DFT results

| Compound | Case | Method | Remark | Initial-state In 1s binding-energy shift (relative to its element's mean in the defect-free film) [eV] | Initial-state In 1s binding-energy shift (relative to the same atom without the defect) [eV] |
|---|---|---|---|---|---|
| amorphous InGaZnO4 of low density (5.24 g/cm³) | In atom (bonded to 5 O; 3.32 Å from the defect) at interstitial H (charge -1; as H on metal; nearest metals In at 1.8 Å, Zn at 2.7 Å, Zn at 2.7 Å, Ga at 2.9 Å and Ga at 3.3 Å) | r2SCAN | not checked against measurements; a learned potential made the glass; usually not the lowest form at this charge; without the cell's charged background, about 0.2 eV higher per unit of positive charge; with the core hole its sign may differ | 0.20 | -0.10 |